First-principles data

CdHgSe2 (space group P-4m2) by DFT (r2SCAN) (remark: without LO-TO splitting) => highest Γ-point phonon frequency 177 cm^-1
In8P7As (space group R3), -1.2% uniaxial strain along [0001] by GFN1-xTB (tight binding) => average volume per atom 23.7 Å3/atom
hexagonal La2O3 (space group P-3m1), +1.5% biaxial strain in the (0001) plane by DFT-PBEsol => strain perpendicular to the (0001) plane -1.959 %
AgCrSe$_{2}$ (silver chromium selenide) (space group R-3m, rhombohedral) by PET-OMat-S (machine-learned potential) => lowest optical phonon frequency at Γ (imaginary shown as negative) 32.07 cm^-1
PtSn (space group Pm-3m) by DFT (r2SCAN) => calculated E$_{gap}$ 0.00 eV; vs expt.: PtSn (B8_1, P63/mmc): band gap 0 eV (a metal, no gap)
In$_{4}$AlPAs$_{4}$ (space group Cm, monoclinic) by HSE06@PBE => calculated lowest direct band-gap energy E$_{dir}$ 0.775 eV
Pb$_{3}$Sn$_{2}$S$_{2}$Se$_{3}$ (space group R-3m, rhombohedral) by DFT-PBE => unit-cell parameter a 4.292 angstrom, c 52.60 angstrom, calculated density 6.888 g/cm³, mean NN distance 3.015 angstrom, minimum distance from Sn to its nearest neighbors 2.953 angstrom, maximum distance from Sn to its first-shell neighbors 3.031 angstrom
AlBN2 (space group P-6m2), at 0.5 GPa by PBE+D3(BJ) (remark: doubtful) => hole effective mass (harmonic mean over directions) 1.876 m_e
HfSn$_{3}$O$_{8}$ (hafnium tin oxide) (space group Pmm2, orthorhombic), keeping the HfZr$_{3}$O$_{8}$ lattice by DFT-PBE => mean NN distance 2.053 angstrom, mean bond length between the Sn site and its 4 nearest neighbours 2.061 angstrom
Ga$_{2}$PAs (space group P3m1, trigonal), +0.8% [0001] uniaxial strain by PET-OMat-S+D3(BJ) (machine-learned potential) => average volume per atom 21.7 Å3/atom
Sc$_{2}$Ge$_{2}$Te$_{5}$ (space group P-3m1, trigonal), under biaxial strain of +1.5% in the (0001) plane, other dimensions fixed by hybrid DFT (HSE06) => calculated lowest direct band-gap energy E$_{dir}$ 1.102 eV
PbSb2O6-type CaSb2O6 (space group P-31m), +1.5% uniaxial strain along [1-100] by DFT-PBEsol => static dielectric constant 9.6
NaCo2BiO4 (space group P4/nmm) by DFT (r2SCAN) => maximum local spin moment 2.560 μB
LaPb$_{2}$TaO$_{6}$ (lanthanum lead tantalum oxide) (space group R3, rhombohedral), R3 configuration, 59% heteroatomic pairs by DFT-PBE => formation enthalpy -2.32 eV per atom
PbSnI4 (space group R-3m), +1% biaxial strain in the (0001) plane by optB88-vdW => hole effective mass (harmonic mean over directions) 0.871 m_e, strain energy E$_{s}$ 0.699 meV per atom, avg. in-plane stress (+ = tension) 0.253 GPa
BaPb3Al2Nb2O12 (space group I4mm) by SevenNet-0 (machine-learned potential) => formation enthalpy -2.31 eV per atom